First-principles data

We ran r2SCAN+rVV10 on the P42/mnm RuO2(100)/F-43m BeTe(110) interface (remark: this method failed a lab check: work of separation) and found that its ideal work of separation is 1.62 J m-2.

We ran r2SCAN+rVV10 on the Pm-3m KMgF3(100)/P4/nmm LaCuOS(102) interface, fit 2 and found that its ideal work of separation is 0.917 J m-2, its shortest interfacial contact distance is 2.02 angstrom and its interface dipole is 0.0191 eV.

We ran r2SCAN+rVV10 on the Fm-3m LiF(100)/Pca21 Bi2MoO6(100) interface, fit 2 and found that its ideal work of separation is 0.490 J m-2, its shortest interfacial contact distance is 1.98 angstrom and its interface dipole is -0.771 eV.

We ran r2SCAN+rVV10 on the P-6m2 WC(10-11)/P6/mmm LaZn5(10-10) interface and found that its ideal work of separation is 3.13 J m-2, its shortest interfacial contact distance is 1.98 angstrom and its ΔΦ (WC relative to LaZn5) is 0.0325 eV.

We ran r2SCAN+rVV10 on the Fm-3m MgO(100)/Pm-3m Ca3PN(100) interface and found that its ideal work of separation is 0.665 J m-2, its shortest interfacial contact distance is 2.12 angstrom and its interface dipole is -0.318 eV.

When the Fd-3m CoCr2O4(100)/P63mc InN(11-20) interface is calculated with r2SCAN+rVV10, the ideal work of separation is 2.47 J m-2, the shortest interfacial contact distance is 1.91 angstrom and the interface dipole is 1.16 eV.

When the P6/mmm YB2(10-11)/P63/mmc Zr2InN(0001) interface is calculated with r2SCAN+rVV10, the ideal work of separation is 3.28 J m-2, the shortest interfacial contact distance is 2.43 angstrom and the ΔΦ (YB2 relative to Zr2InN) is -1.27 eV.

When the Cmcm ZrGe2(021)/Fm-3m HfN(100) interface is calculated with r2SCAN+rVV10, the ideal work of separation is 1.87 J m-2, the shortest interfacial contact distance is 2.52 angstrom and the ΔΦ (ZrGe2 relative to HfN) is 2.64 eV.